Q: What does SevenNet-l3i5 (machine-learned potential) give for ZrGeO4 (space group P4/nbm, tetragonal)?
A: The bulk modulus is 226 GPa.
Experimentally, ZrGeO4 (I41/a) has a bulk modulus of 238 GPa.

Task: estimate the MACE-MPA-0 (machine-learned potential) result for Sc4AgZn5 (space group P4/mmm, tetragonal).
Answer: bulk modulus 64 GPa

Q: What does PBEsol give for Mn3BeSe4 (space group P-43m, cubic) (remark: not the ground state)?
A: The bulk modulus is 60 GPa.

Q: What does PET-MAD-S 1.6 (machine-learned potential) give for Nb4Mo8Ir3Rh (space group Cm, monoclinic)?
A: The bulk modulus is 196 GPa.

Q: What does PBEsol give for MgNi5Te6 (space group P-31m, trigonal)?
A: The bulk modulus is 99 GPa.

Task: estimate the PET-OMat-S+D3(BJ) (machine-learned potential) result for CuAg3Zn2Si2S8 (space group P1, triclinic).
Answer: bulk modulus 72 GPa

Q: What does rVV10 give for TaNb3S8 (space group R-3m)?
A: The bulk modulus is 46 GPa.

Q: What does LDA give for ordered Cs0.5Rb0.5BrF (space group Cmcm, orthorhombic)?
A: The bulk modulus is 29 GPa.